First-principles data

- SrNbO3 (Cmcm): HSE06 hybrid DFT calculated band gap 0.00 eV
- Mg2AlSi2 (P-1): HSE06 hybrid DFT calculated band gap 0.00 eV
- BaGa2Se4 (Cccm): GW (G₀W₀@r2SCAN) calculated band gap 3.36 eV
- C16H12Cl4N2 (P2_1/c): HSE06 hybrid DFT calculated band gap 3.00 eV
- K2TaH7 (C2/c): r2SCAN meta-GGA calculated band gap 2.96 eV
- wollastonite-1A (CaSiO3): GW (G₀W₀@r2SCAN) calculated band gap 8.07 eV
- C16H22CuN4O10 (P-1): HSE06 hybrid DFT calculated band gap 3.90 eV
- FeC4O4·2H2O (R-3): HSE06 hybrid DFT calculated band gap 2.95 eV
- Sr5P8 (C2/m): GW (G₀W₀@r2SCAN) calculated band gap 2.11 eV
- C4H6O2S4 (P-1): HSE06 hybrid DFT calculated band gap 4.60 eV
- Eu4Ge3Si (Pmm2): HSE06 hybrid DFT calculated band gap 0.00 eV
- (H3O)2SiF6·2H2O (P2_1/c): HSE06 hybrid DFT calculated band gap 8.78 eV